Simulation summary

We ran r2SCAN on diffusion of the pair of substitutional Mg and a vacancy on Ru sites along the Σ3 (112)[1-10] symmetric tilt grain boundary in CsCl-type RuAl (remark: not checked against measurements) and found that its E_seg relative to the same defect in bulk RuAl (negative = bound) is -0.95 eV.
We ran RPBE on diffusion of the interstitial O along the coincidence interface of RuAl(110) with O-terminated α-quartz SiO2(0001) (lattices matched 10:6 by surface cells, in-plane rotation 0°, SiO₂ lattice strained to fit by 1.1% and -1%) (remark: the same calculation in r2SCAN missed its lab check; an idealized interface; not relaxed in its magnetic state; the interface was relaxed in a higher electronic state) and found that its E_seg relative to the same defect in bulk RuAl (negative = bound) is -3.16 eV.